Calculated properties

When ZnIn₃SbTe₄ (P1) (on the lattice of ZnIn3AsTe4) is calculated with hybrid DFT (HSE06), the average nearest-neighbor distance is 2.708 Å and the average distance from the Sb site to its 4 nearest neighbors is 2.741 Å.
When MgMnNi₄Au₂N₂ (I4/mmm) (-3% biaxial strain in the (100) plane, other dimensions held) is calculated with DFT (r2SCAN) (remark: not the ground state), the average nearest-neighbor distance is 2.042 Å, the shortest N–X distance (X in the first shell) is 1.869 Å and the maximum first-shell bond length around nitrogen is 2.027 Å.
When Al₆P₅As (P4̄m2) (on the lattice of Ga6P5As) is calculated with DFT (r2SCAN), the average nearest-neighbor distance is 2.371 Å and the average distance from the Al site to its 4 nearest neighbors is 2.376 Å.
We ran DFT (r2SCAN) on sinoite (Si₂N₂O) (+2.25% shear strain between [001] and [100]) and found that its average nearest-neighbor distance is 1.663 Å, its shortest Si–X distance (X in the first shell) is 1.624 Å and its maximum first-shell bond length around silicon is 1.731 Å.
We ran DFT (r2SCAN) on Pt₂Cu (C2/c) (on the lattice of Al2Cu) and found that its average nearest-neighbor distance is 2.682 Å and its average distance from the Pt site to its 12 nearest neighbors is 2.723 Å.
When CrB-type NbB (+4.5% shear strain between [001] and [010]) is calculated with DFT (r2SCAN), the average nearest-neighbor distance is 2.117 Å, the shortest B–X distance (X in the first shell) is 1.840 Å and the maximum first-shell bond length around boron is 1.933 Å.
When SrHfCu₄Al₂ (P6̄m2) (on the lattice of CaHfCu4Al2) is calculated with DFT (r2SCAN), the average nearest-neighbor distance is 2.556 Å and the average distance from the Sr site to its 8 nearest neighbors is 2.977 Å.
We ran DFT (r2SCAN) on AgSc₄Zr (P4/mmm) (on the lattice of MgSc4Zr) and found that its average nearest-neighbor distance is 3.120 Å and its average distance from the Ag site to its 12 nearest neighbors is 3.077 Å.
When CsRbHOBr (P1) (on the lattice of CsRbHOCl) is calculated with DFT-PBEsol, the average nearest-neighbor distance is 2.022 Å and the average first-shell bond length around the Br site is 2.580 Å.
When Sr2Ga2O5 (C2/m) (on the lattice of Sr2In2O5) is calculated with DFT (r2SCAN), the average nearest-neighbor distance is 2.078 Å and the average distance from the Ga site to its 6 nearest neighbors is 2.230 Å.
When MgZnSe₂ (R3m) (+3% biaxial strain in the (0001) plane, other dimensions held) is calculated with DFT (r2SCAN), the average nearest-neighbor distance is 2.524 Å, the shortest Mg–X distance (X in the first shell) is 2.584 Å and the maximum first-shell bond length around magnesium is 2.610 Å.
We ran DFT (r2SCAN) on TaVSn (Imma) (on the lattice of TaVAl) and found that its average nearest-neighbor distance is 2.655 Å and its average distance from the Sn site to its 6 nearest neighbors is 2.545 Å.
When Cu₂HgPbS₄ (I4̄2m) (+2% biaxial strain in the (001) plane, other dimensions held) is calculated with DFT (r2SCAN), the average nearest-neighbor distance is 2.404 Å, the shortest S–X distance (X in the first shell) is 2.332 Å and the maximum first-shell bond length around sulfur is 2.639 Å.
We ran DFT (r2SCAN) on HfNb₂Mo (P4/mmm) (+3% shear strain between [001] and [100]) and found that its average nearest-neighbor distance is 2.789 Å, its shortest Nb–X distance (X in the first shell) is 2.724 Å and its maximum first-shell bond length around niobium is 3.247 Å.
When Sn3S2Se4 (P-3m1) (+4.5% biaxial strain in the (0001) plane, other dimensions held) is calculated with HSE06+D3, the average nearest-neighbor distance is 2.692 Å, the shortest S–X distance (X in the first shell) is 2.643 Å and the maximum first-shell bond length around sulfur is 2.643 Å.
We ran DFT (r2SCAN) on LiTlZrF6 (P312) (+3% biaxial strain in the (0001) plane, other dimensions held) and found that its average nearest-neighbor distance is 2.126 Å, its shortest F–X distance (X in the first shell) is 2.023 Å and its maximum first-shell bond length around fluorine is 2.103 Å.
When cubic BAs (F-43m) (+3.6% shear strain between [110] and [001]) is calculated with DFT (r2SCAN), the average nearest-neighbor distance is 2.050 Å, the shortest As–X distance (X in the first shell) is 2.050 Å and the maximum first-shell bond length around arsenic is 2.097 Å.
We ran DFT (r2SCAN) on Rb₂Ag₂SeTe (P6̄m2) (on the lattice of K2Ag2SeTe) and found that its average nearest-neighbor distance is 2.969 Å and its average distance from the Rb site to its 12 nearest neighbors is 3.573 Å.
When MgMn₂Se₂Te (Imm2) (on the lattice of MgZn2Se2Te) is calculated with hybrid DFT (HSE06), the average nearest-neighbor distance is 2.542 Å and the average distance from the Mn site to its 4 nearest neighbors is 2.561 Å.
When CdSiAs₂ (I4̄2d) (on the lattice of ZnSiAs2) is calculated with DFT (r2SCAN), the average nearest-neighbor distance is 2.351 Å and the average distance from the Cd site to its 4 nearest neighbors is 2.539 Å.
We ran hybrid DFT (HSE06) on CdWS₄ (I4₁/a) and found that its average nearest-neighbor distance is 2.252 Å, its a-axis lattice constant is 5.486 Å and its average distance from the Cd site to its 8 nearest neighbors is 3.217 Å.
When CdHgZn2S4 (I-4) (on the lattice of CdHgZn2Se4) is calculated with hybrid DFT (HSE06), the average nearest-neighbor distance is 2.521 Å and the average distance from the S site to its 4 nearest neighbors is 2.569 Å.
We ran DFT (r2SCAN) on Zr2W2C3 (Imm2) (on the lattice of Ti2W2C3) and found that its average nearest-neighbor distance is 2.098 Å and its average first-shell bond length around the Zr site is 2.162 Å.
When CdZn3S4 (Amm2) (+1.6% biaxial strain in the (001) plane, other dimensions held) is calculated with DFT (r2SCAN), the average nearest-neighbor distance is 2.383 Å, the shortest Cd–X distance (X in the first shell) is 2.508 Å and the maximum first-shell bond length around cadmium is 2.522 Å.
We ran DFT-PBEsol on Zr₃NbN₄ (Pm3̄m) (on the lattice of Ti3NbN4) and found that its average nearest-neighbor distance is 2.129 Å and its average distance from the Zr site to its 6 nearest neighbors is 2.129 Å.
We ran DFT (r2SCAN) on Ga₅AsSb₄ (Cm) (on the lattice of In5AsSb4) and found that its average nearest-neighbor distance is 2.753 Å and its average distance from the Ga site to its 4 nearest neighbors is 2.801 Å.
We ran DFT (r2SCAN) on InGaAlP₃ (P3m1) (+1.5% biaxial strain in the (0001) plane, other dimensions held) and found that its average nearest-neighbor distance is 2.407 Å, its shortest In–X distance (X in the first shell) is 2.512 Å and its maximum first-shell bond length around indium is 2.563 Å.
When Pb3Si4Ge7 (R3m) (on the lattice of Sn3Si4Ge7) is calculated with DFT (r2SCAN), the average nearest-neighbor distance is 2.447 Å and the average distance from the Pb site to its 4 nearest neighbors is 2.618 Å.
When WRe₂S₅Te (P3m1) (on the lattice of WTa2S5Te) is calculated with r2SCAN+D3(BJ), the average nearest-neighbor distance is 2.442 Å and the average first-shell bond length around the Re site is 2.382 Å.
We ran DFT (r2SCAN) on Sn₄ZnS₂Se₃ (Imm2) (on the lattice of Cd4ZnS2Se3) and found that its average nearest-neighbor distance is 2.509 Å and its average distance from the Sn site to its 4 nearest neighbors is 2.764 Å.
When Sc2In2Se5S (Cm) (on the lattice of Y2In2Se5S) is calculated with rVV10, the average nearest-neighbor distance is 2.657 Å and the average distance from the Sc site to its 6 nearest neighbors is 2.792 Å.
We ran DFT (r2SCAN) on Ga₇P₃As₂Sb₂ (R3m) (+3.6% shear strain between [11-20] and [0001]) and found that its average nearest-neighbor distance is 2.430 Å, its shortest As–X distance (X in the first shell) is 2.454 Å and its maximum first-shell bond length around arsenic is 2.479 Å.